Computed values

Calculations on potassium cerium gold selenide (KCeAuSe3) (Cmcm) with r2SCAN+rVV10 yield an effective mass of holes in the a direction of 0.54 m_e and a hole effective mass along the c axis of 2.2 m_e. Calculations on Na2CdGe2Se6 (Cc) with r2SCAN+rVV10 yield an effective mass of holes at 2° to the c-axis of 0.84 m_e, a hole effective mass along the b axis of 1.2 m_e and a hole mass 2° off the bc-plane normal of 3.0 m_e. With r2SCAN+rVV10, we obtain for C17H11Cl2CuN3 (P-1) an effective hole mass along a direction 2° from the a axis of 7.4 m_e and a hole effective mass at 14° from the b axis of 46 m_e. Calculations on manganese(III) orthophosphate (MnPO4) (Pnma) with r2SCAN+U yield a hole effective mass along the b axis of 2.8 m_e, a hole effective mass along the c axis of 2.9 m_e and an effective mass of holes in the a direction of 6.5 m_e. With r2SCAN+rVV10, we obtain for sodium lithium calcium chloride (Na2LiCaCl5) (Cmc2_1) a hole effective mass along the c axis of 1.7 m_e, an effective mass of holes in the a direction of 2.9 m_e and a hole effective mass along the b axis of 5.7 m_e. With r2SCAN+rVV10, we obtain for Cs3SbBr6 (P4_2/m) a mh* (ab plane) of 15 m_e and a hole effective mass along the c axis of 1.5 m_e. With r2SCAN+rVV10, we obtain for Sr4NpN4 (C2/m) a hole effective mass along the b axis of 0.54 m_e, a hole mass 8° off the bc-plane normal of 1.1 m_e and an effective mass of holes at 8° to the c-axis of 3.0 m_e. With r2SCAN, we obtain for La13Gd3O24 (P1) a hole effective mass along a direction 11° from [111] of 4.6 m_e, an effective mass of holes at 14° to the c-axis of 12 m_e and a hole effective mass along a direction 12° from [1−10] of 21 m_e.